Q: What does PET-OMAD-S (machine-learned potential) give for Cs2Al2As2S (C2/m) (remark: without LO-TO splitting)?
A: The highest Γ-point phonon frequency is 405 cm^-1.

Q: What does HSEsol give for Pt4NbV3 (I4/mmm) (remark: without LO-TO splitting)?
A: The highest Γ-point phonon frequency is 269 cm^-1.

Task: estimate the DFT (PBEsol) result for Be2Zn3SSe4 (R3m) (at 2 GPa) (remark: without LO-TO splitting).
Answer: highest Γ-point phonon frequency 561 cm^-1

Q: What does DFT (PBEsol) give for Y2ZrInN (P4/mmm, tetragonal) (remark: without LO-TO splitting)?
A: The highest Γ-point phonon frequency is 474 cm^-1.

Q: What does HSE12 give for KRhSe2 (R3m, rhombohedral) ((0001)-plane biaxial strain: +3%) (remark: without LO-TO splitting)?
A: The highest Γ-point phonon frequency is 250 cm^-1.

Task: estimate the PET-OMat-S (machine-learned potential) result for AgCdScSe3 (Cm, monoclinic) (remark: without LO-TO splitting).
Answer: highest Γ-point phonon frequency 277 cm^-1

Q: What does r2SCAN meta-GGA give for Ti3Se (Cmcm, orthorhombic) (remark: without LO-TO splitting)?
A: The highest Γ-point phonon frequency is 300 cm^-1.

Q: What does PET-OMat-S (machine-learned potential) give for ScNiF6 (R-3, rhombohedral) (remark: without LO-TO splitting)?
A: The highest Γ-point phonon frequency is 637 cm^-1.

Task: estimate the HSE06 hybrid DFT result for Ba2PtO4 (Pbam, orthorhombic) (remark: without LO-TO splitting).
Answer: highest Γ-point phonon frequency 591 cm^-1

Task: estimate the DFT-LDA result for Pt2AgIn (P4/mmm, tetragonal) (remark: without LO-TO splitting).
Answer: highest Γ-point phonon frequency 201 cm^-1

Task: estimate the DFT (PBEsol) result for TiHf2B6 (P6/mmm) (remark: without LO-TO splitting).
Answer: highest Γ-point phonon frequency 891 cm^-1

Task: estimate the HSE06 hybrid DFT result for Ti3VC2Ge2 (P3m1, trigonal) (remark: without LO-TO splitting).
Answer: highest Γ-point phonon frequency 670 cm^-1

Task: estimate the PET-OMat-S (machine-learned potential) result for MgB2GeO6 (R-3, rhombohedral) (remark: without LO-TO splitting).
Answer: highest Γ-point phonon frequency 1207 cm^-1

Q: What does HSE06 hybrid DFT give for Ni2In3 (P-3m1, trigonal) ((11-20)-plane biaxial strain: +2%) (remark: without LO-TO splitting)?
A: The highest Γ-point phonon frequency is 195 cm^-1.

Task: estimate the DFT (PBEsol) result for LaCo2Ga2B (P4/mmm, tetragonal) (remark: without LO-TO splitting).
Answer: highest Γ-point phonon frequency 560 cm^-1

Task: estimate the r2SCAN meta-GGA result for TaWMoP3 (R3) (remark: without LO-TO splitting).
Answer: highest Γ-point phonon frequency 406 cm^-1